Simulation summary

According to HSE06 on r2SCAN geometries, a Zn atom (bonded to 4 O; 3.79 Å from the defect) at interstitial H (charge +1; as a hydroxyl; nearest metals Zn at 2.3 Å, Zn at 2.4 Å, Zn at 2.5 Å, In at 2.6 Å and Zn at 2.7 Å) in amorphous In-Zn-O with In:Zn = 1:2 (remark: such values missed their lab check; a learned potential made the glass; includes a lasting rearrangement of the glass) has a quadrupole coupling C_Q of ⁶⁷Zn of 12.7 MHz.
According to r2SCAN, Cr_Si at the Si core of the basal-plane 30° Shockley partial dislocation in hexagonal SiC (space group P6_3mc) (4H polytype, Burgers vector 1/3⟨1-100⟩, line along ⟨11-20⟩, glide plane (0001), core structure: glide set, with its core atoms paired along the line, one defect per 12.3 Å of line) (remark: this method missed its lab check in Si) has a binding energy to the dislocation (positive if they attract, charge 0) of 0.48 eV, a binding energy to the dislocation (positive if they attract, charge +1) of 0.93 eV and a binding energy to the dislocation (positive if they attract, charge -1) of 0.91 eV.
According to r2SCAN, cadmium diffusion by exchange with a vacancy in tetragonal NbAl3 (space group I4/mmm) (on the Al sublattice, in a pair with one Al vacancy) has a Bader charge of Cd (in the lowest state) of -0.90 e, a magnetic moment of Cd (in the lowest state) of 0 μB, a relaxation volume (in the lowest state) of 3.4 Å³, a shortest Cd-Al distance (in the lowest state) of 2.70 Å and a shortest Cd-Nb distance (in the lowest state) of 2.91 Å.
At the r2SCAN ΔSCF on r2SCAN+rVV10 geometries level, a W atom (in Cl4W; bonded to 4 Cl, and to 5 Ti of the surface) of the adsorbed product of the step WCl5 → WCl4* + Cl* on adsorbate-free Ti(0001) (surface coverage 0.84 nm⁻²) (remark: not checked against measurements; the product may have lower forms; less sure for a transition metal in a compound) shows a core-level W 4f7/2 binding-energy shift (relative to W bonded to 6 F in gaseous WF6, after adding the adsorbate-free surface's work function) of -10.12 eV, an initial-state part of the W 4f7/2 shift (relative to W bonded to 6 F in gaseous WF6, after adding the adsorbate-free surface's work function) of -5.80 eV and a final-state (screening) part of the W 4f7/2 shift (relative to W bonded to 6 F in gaseous WF6, after adding the adsorbate-free surface's work function) of -4.32 eV.
At the r2SCAN on r2SCAN+rVV10 geometries level, a W atom (in F5W; bonded to 5 F, and to 2 O of the surface) of reacted WF6 (split into F5W (on Al and O) and F (on Al)) on bare non-crystalline Al2O3 (surface coverage 0.90 nm⁻²) (remark: one small patch, and a learned potential made the glass; other products may be lower) shows a Bader charge of W (ground state) of 3.29 e.
At the PBEsol level, Cl replacing Si at the coincidence-site interface joining the (001) face of B20 CoSi to the (0001) face of Ru (1 solute per 0.96 nm², 5:15 surface unit cell match, twist angle 11.6°, Ru strain 2.5% and -1.4%) (remark: not checked against measurements; an idealized interface, with no sites tried inside the Ru; the interface was relaxed in a higher electronic state) shows a segregation energy from a substitutional site in bulk CoSi (negative if bound) (most stable site) of -1.30 eV.
According to LDA on r2SCAN+rVV10 geometries, a NiAl(110)/FE-ZrO2(001) (Pca2_1)/NiAl(110) junction at zero bias (short circuit) (8-cation-layer monodomain film, abrupt interfaces, CsCl-type NiAl electrodes strained to match, cubic fluorite as the polarization reference) (remark: not checked against measurements; the electrode is strained by up to 7.8%; an electrode reconstructed) has an out-of-plane electric field in the film (negative if it opposes the polarization) of -1.0 MV/cm.
At the rev-vdW-DF2 level, Ni–ligand bond scission in Ni(CH3N(CH3)CH2CHN(CH3)CH3)* forming Ni* and CH3N(CH3)CH2CHN(CH3)CH3* on NiAl(100) with Al termination shows a Ni-N distance in the transition state (breaking bond) of 2.09 Å, a magnitude of the transition state's imaginary frequency (rigid slab) of 28 cm-1, a net Bader charge on the adsorbate in the transition state of -1.64 e and a zero-point correction to the forward barrier of -0.03 eV.
At the r2SCAN+rVV10 level, hexafluoroacetylacetone in its enol form on the clean palladium (111) surface (non-dissociative adsorption, θ = 0.95 nm⁻²) (remark: this method missed its lab check) shows an adsorption energy (negative if bound) of -1.84 eV.
At the r2SCAN with half a core hole level, the mean spectrum of 8 random O atoms in amorphous In-Zn-O with In:Zn = 2:1 (defect-free, melt-quenched sample 1, broadened by 1 eV, energy scale aligned to the experimental peak of ZnO) (remark: such values missed their lab check; a learned potential made the glass) shows an onset of the O K-edge absorption (where the cross-section reaches 0.25 Mb) of 531.31 eV, a centroid of the O K-edge absorption (over 528 to 548 eV) of 538.48 eV, a peak energy of the O K-edge absorption (1st of 2 peaks) of 534.4 eV and a peak energy of the O K-edge absorption (2nd of 2 peaks) of 537.0 eV.
At the all-electron r2SCAN ΔSCF on r2SCAN+rVV10 geometries level, an F atom (bonded to W; one of 6 alike) of gaseous tungsten hexafluoride (WF6) (one molecule in free space) (remark: its lab check passed, but lacked some of these elements) shows a core-level F 1s binding-energy shift (relative to F bonded to H in gaseous HF) of -0.89 eV.
According to r2SCAN, an O atom (bonded to 1 Ga and 2 Zn; 3.78 Å from the defect) at interstitial H (charge -1; as a hydroxyl; nearest metals Zn at 2.6 Å, Zn at 2.7 Å, In at 3.0 Å, Ga at 3.5 Å and In at 3.8 Å) in reduced-density amorphous InGaZnO4 (ρ = 4.75 g cm⁻³) (remark: such values missed their lab check; a learned potential made the glass; the structure isn't a minimum in HSE06; metals trap two of the electrons, and in HSE06 such forms are almost never as stable as charge +1; includes a lasting rearrangement of the glass) has a quadrupole coupling C_Q of ¹⁷O of 4.87 MHz and a field-gradient asymmetry η of 0.41.